ZnTe (space group F-43m), (110) surface, thickness t = 13.1 Å / DFT (PBE) / conduction band minimum below the vacuum level 3.64 eV; vs experiment: ZnTe (zincblende, F-43m): electron affinity 3.53 eV (300 K)
Al5Ni3Fe2 (space group C2/m), (010) surface, thickness t = 7.9 Å / DFT (PBEsol) (remark: doubtful) / work function 4.90 eV
Bi3Sb3SeTe8 (space group P1), neutral Se-on-Te antisite (site 1 of 8), 30-atom cell / PBE+D3(BJ) / calculated ε(lowest unoccupied) − ε(highest occupied) 0.075 eV
Y2AlGaO6 (space group R3) / DFT (r2SCAN) / harmonic mean of the directional hole effective masses 1.142 mₑ / isotropic shear modulus μ (Hill approximation) 88.39 GPa / Hill Young's modulus EH 222.0 GPa / c11 360.1 GPa / c12 179.7 GPa / c13 83.47 GPa